First-principles data

Q: What does RPBE//rev-vdW-DF2 give for the (110) surface plane of WSi2 (tungsten silicide) [I4/mmm, #139] (axes: 3.2 × 3.2 × 7.9 Å) (remark: not checked against measurements)?
A: The surface energy is 2.12 J/m².

Q: What does r2SCAN meta-GGA give for C-doped Σ13 (510)[001] symmetric tilt grain boundary in bcc Mo (most stable site, one solute atom per 0.76 nm²)?
A: The shortest C-Mo distance from the solute is 2.22 Å, the Bader charge of the C solute is -1.52 e and the Voronoi volume of the C solute is 10.6 Å³.

Q: What does CCSD(T)//ωB97X-D3(BJ) give for the gas-phase dissociative ionization e⁻ + GeH2Cl → GeH2⁺ (as loosely held pieces) + Cl + 2 e⁻ (remark: not checked against measurements)?
A: The thermochemical threshold energy at 0 K is 11.85 eV.

Q: What does r2SCAN-D4//ωB97X-D3(BJ) give for the gas-phase ion-pair formation e⁻ + Ni(CO)3(OH2) → Ni(CO)3⁻ + H2O⁺ + e⁻ (remark: not checked against measurements)?
A: The thermochemical threshold energy at 0 K is 11.25 eV.

Q: What does PBEsol at r2SCAN's lattice give for Nb(Hf)–H(i) in monoclinic hafnium(IV) oxide [P2_1/c, #14] (charge 0, C1 symmetry, local vibrational mode: the 2nd highest of 3)?
A: The harmonic wavenumber is 1183 cm-1.

Task: estimate the PBEsol on HSE06 geometries result for an As(O) center in monoclinic zirconium(IV) oxide (charge 0, spin 1/2, on the O site with 3 Zr at a mean 2.09 Å, about C1 symmetry, nucleus: As with 4 Zr at 2.49 to 2.83 Å and 3 O at 2.60 to 2.81 Å, part of the defect and with the most spin) (remark: this charge is never the stable one; the isotropic part lacks core polarization; in a test radical the isotropic part was over 25% off the all-electron value).
Answer: isotropic ⁷⁵As hyperfine coupling a 18.7 MHz and axial ⁷⁵As hyperfine coupling b (A∥ = a + 2b) 199 MHz

Task: estimate the r2SCAN+rVV10//rev-vdW-DF2 result for the reaction CH2CCH* → CH2CC* + H* on Cu(111) (remark: not checked against measurements).
Answer: reaction energy (each species adsorbed separately) 0.25 eV

Q: What does HSE06-D3(BJ)//r2SCAN+rVV10 give for the etch step (*N)HfF3 + H2O(g) → *NH + HfF3(OH)(g) (H2O breaking the last Hf-N back bond; once the site has reacted with 2 HF; Hf in place of the reacting Si atom; the site also has a dative bond to *NH2) on NH2/NH-terminated β-Si3N4(0001) (6.0 NH2/nm², 6.0 NH/nm²) (1.50 nm² cell)?
A: The calculated gap of the thin slab with its surface states (before the step) is 4.68 eV, the highest occupied level of the slab (before the step, relative to vacuum) is -5.72 eV, the lowest unoccupied level of the slab (before the step, relative to vacuum) is -1.04 eV, the calculated gap of the thin slab with its surface states (after the step, with any gaseous product gone) is 4.17 eV, the highest occupied level of the slab (after the step, with any gaseous product gone, relative to vacuum) is -4.89 eV and the lowest unoccupied level of the slab (after the step, with any gaseous product gone, relative to vacuum) is -0.73 eV.

Task: estimate the a collision-limit estimate on ωB97M-V//PBE0-D3(BJ) result for the gas-phase reaction SbH2I → SbH2 + I (remark: not checked against measurements).
Answer: log10 of an upper bound on the high-pressure rate constant in s⁻¹ (200 °C) -5.7, log10 of an upper bound on the high-pressure rate constant in s⁻¹ (300 °C) -2.0 and log10 of an upper bound on the high-pressure rate constant in s⁻¹ (400 °C) 0.6

Q: What does optB88-vdW//rev-vdW-DF2 give for the reaction O2* → 2 O* on Al/Sc-terminated Al3Sc(111) (remark: the same calculation in rev-vdW-DF2 missed its lab check; it probably has a faster way to split; the top lies below the separated reactants or products)?
A: The activation barrier from the adsorbed reactant is -0.01 eV and the energy of the transition state relative to the gas-phase reactant is -3.85 eV.

Q: What does r2SCAN+rVV10 with PBEsol's Born charges and ε∞ give for Ba-substituted perovskite SrTiO3 (5 Ba on Sr sites per 8 formula units) (one quasi-random cell, stress-free, space group Cm, pseudocubic axes a ≤ b ≤ c, single domain at 0 K and fixed strain) (remark: this method missed its lab check; seems to include a switch that may be irreversible; the cell is polar, so this may be a frozen ferroelectric's response; omits the quantum motion that keeps real SrTiO3 non-polar)?
A: The permittivity between fields of ±1 MV/cm (along a) is 270, the polarization induced by 1 MV/cm (along a, in the stiffer sense) is 5.53 μC/cm², the energy density stored at 1 MV/cm (along a, in the stiffer sense) is 2.53 J/cm³, the polarization induced by 1 MV/cm (along a, in the softer sense) is 42.19 μC/cm² and the energy density stored at 1 MV/cm (along a, in the softer sense) is 4.45 J/cm³.

Task: estimate the DFT (PBEsol) result for rutile TiO2 ((001) film strained 25% of the way to the lattice of SnO2, space group I212121) (remark: not checked against measurements; its symmetry isn't settled).
Answer: strain energy relative to the stress-free cell 5.8 meV per formula unit, mean in-plane stress (positive if tensile) 3.0 GPa and imposed biaxial strain (positive if tensile) 0.96 %

Task: estimate the DFT (PBEsol) result for Si-alloyed polar Pca2₁ ZrO2 with Si on 6.25% of cation sites (clamped to the polar phase's (001) plane at -3% biaxial strain, in its own lowest orientation, one quasi-random Zr30Si2O64 cell) (remark: not checked against measurements).
Answer: energy relative to the polar Pca21 film -31.5 meV per formula unit

Q: What does CCSD(T)//ωB97X-D3(BJ) give for the dipolar dissociation (DD) channel e⁻ + PbCl4 → Cl⁻ + [PbCl3]⁺ + e⁻ (gas phase) (remark: not checked against measurements)?
A: The thermochemical threshold energy at 0 K is 8.26 eV.

Task: estimate the ωB97M-V//ωB97X-D3(BJ) result for the gas-phase dissociation nPrCHO → CH3CH2CH2CO + H (parent molecule: butanal) (remark: not checked against measurements).
Answer: bond dissociation energy at 0 K 3.75 eV

Task: estimate the LAK + Boltzmann transport with a constant mean free path result for parkerite-type Ni3Bi2Se2 (r2SCAN structure, axes c < b < a) (remark: not checked against measurements).
Answer: transverse orbital magnetoresistance Δρ/ρ (averaged over three axes, with field times mean free path at 100 T nm) 1.4 %, transverse orbital magnetoresistance Δρ/ρ (averaged over three axes, with field times mean free path at 1000 T nm) 41 %, longitudinal orbital magnetoresistance Δρ/ρ (averaged over three axes, with field times mean free path at 100 T nm) 0.74 % and longitudinal orbital magnetoresistance Δρ/ρ (averaged over three axes, with field times mean free path at 1000 T nm) 18 %